Simulation summary

aqueous cleavage of the Si-O bond of SiF-O at a corner of the cage Si4O6, whose other corners bear H (a cluster model of SiO2) by H3PO4, explicit solvation by 3 further H2O, 1 mol dm⁻³ etchant, by an associative mechanism
functional: ωB97M-V/SMD//B3LYP-D4
remark: this method missed its lab check
free energy of the Si–O bond-breaking transition state TS4 relative to the isolated reactants at 25 °C: 23.4 kJ/mol
Gibbs free energy of the product complex relative to the separated reactants at 25 °C: -57.3 kJ/mol

rhodium (Rh) [No. 225], Co<sub>Rh</sub>
functional: PBEsol on r2SCAN geometries
remark: not checked against measurements
solution energy of Co relative to bulk Co: 0.34 eV

amorphous In-Ga-Zn-O (In:Ga:Zn = 1:1:2), O atom (bonded to 3 In; 3.28 Å from the defect) at an O vacancy holding two H (charge +2; as one H on metal and a hydroxyl; the missing O was bonded to 3 In and 1 Zn; nearest metals Zn at 1.9 Å, In at 2.0 Å, In at 2.3 Å, In at 2.9 Å and Zn at 3.7 Å)
functional: LAK on r2SCAN geometries
remark: such values missed their lab check; a learned potential made the glass
¹⁷O quadrupole coupling constant (C_Q): 2.86 MHz

2H-MoSe2 [P63/mmc], interstitial Ru, with the pure elements as reservoirs
functional: rev-vdW-DF2 with HSE06 band edges
remark: a lower state may be missing; not checked against measurements
midgap formation energy: 3.55 eV
stable charge state q at midgap E<sub>F</sub>: -1 e